Computed values

Formula; Symmetry; Case; Functional; Remark; Result; measured
cubic SnNiLuLi; #216; neutral O interstitial (O(i)), pure-element reservoirs, 32-atom supercell; GGA-PBEsol; -; formation energy -2.09 eV; -
Sc2AsSe; R-3m; (11-20) surface, 7.6 Å film; r²SCAN; -; density of states within about 0.2 eV of the Fermi level 0.605 states/eV per atom; -
Ta5Nb2MoC8; C2/m; Sc substituting for Ta (site 1 of 4), 1 in 10; PET-OMat-S (machine-learned potential); -; substitution energy -0.92 eV; -
wurtzite-stannite ZnCu2SiSe4; -; Pb substitutional on Si (PbSi), 1 out of 4; MACE-MPA-0 (machine-learned potential); -; substitution energy 1.00 eV; -
perovskite TaKO3; -; Sr substitutional on K (SrK), doped with 25% strontium; GGA-PBEsol; -; "calculated widest gap near the Fermi level 2.355 eV; calculated gap between filled and empty levels 0.000 eV"; undoped TaKO3 (Pm-3m): band gap 3.42 eV
orthorhombic Cd7ZnS2Se4Te2; #44; -; Stillinger-Weber (force field); -; volume 27.7 Å³ per atom; -
tetragonal YCaSe2; #123; S substitutional on Se (SSe) (next to 4 Ca and 2 Y), doped with 12.5% sulfur; HISS; -; density of states within about 0.4 eV of the Fermi level 0.268 states/eV per atom; -
triclinic La6Ge2AsTe3; #2; neutral Ge self-interstitial (Ge(i)), pure-element reservoirs, 36-atom supercell; r2SCAN+D3(BJ)-ATM; doubtful: it includes the strain energy of another functional's geometry; formation energy 1.58 eV; -
orthorhombic PdScP (010); #62; 7.6 Å thick film; HSE; -; calculated smallest direct gap 0.733 eV; -
In2AlN3; P-3m1; (10-10) surface, 8.2 Å film; PET-OMat-S (machine-learned potential); -; surface energy 1.58 J/m²; -
cubic GaCuPdHf (110); #216; 8.8 Å thick film; LDA; -; work function 4.35 eV; -
Ni5O8; R-3m; -; GGA-PBEsol; doubtful; "lattice constant a 5.632 Å; lattice constant c 14.10 Å"; -